| crystal | symmetry | method | E_hull [meV per atom] | density of states at the Fermi level [per eV per atom] | γ_bare [mJ/(mol K²)] |
|---|---|---|---|---|---|
| In₂Rh₄NiFe | No. 123 | r2SCAN | 27 | 0.25 | 4.64 |